Within DFT (r2SCAN), a (010) slab of VTi2Si2Ge [Cmmm] (thickness t = 12.8 Å) is found to have a surface energy of 1.07 J/m². The (110) surface of MgGa2GeO6 [C2/c] (12.9 Å film) was studied in HSEsol, where its CBM depth below vacuum equals 4.51 eV. Within r²SCAN+D3(BJ), a neutral lithium interstitial in InAuTe2 [Pbcn] (32 atoms/cell) is found to have a maximum host-atom displacement of 0.503 Å. indium tungstate (In2W3O12) [Pbcn] was studied in SCAN+rVV10, where its calculated band gap E_g equals 5.04 eV. Within DFT (r2SCAN), a magnesium dopant on an aluminum site in AlIn2Sb3 [P1] (site fraction 1/6) is found to have a D(E) averaged from about 0.4 eV below to about 0.4 eV above E_F of 0.374 states/eV per atom. A (10-10) slab of La2AsBi [R-3m] (thickness t = 7.7 Å) was studied in hybrid DFT (HSE06) (remark: doubtful: it includes the strain energy of another functional's geometry), where its surface energy equals 1.11 J/m². Within r²SCAN+SOC, Cu2Y2Mg [P4/mbm] is found to have a calculated band gap E_g of 0.00 eV. A tin dopant on a phosphorus site (site 1 of 2) in calcium monophosphide (CaP) [P-62m] (site fraction 1/18) was studied in optB86b-vdW (remark: doubtful: it includes the strain energy of another functional's geometry), where its substitution energy E_sub equals 2.11 eV.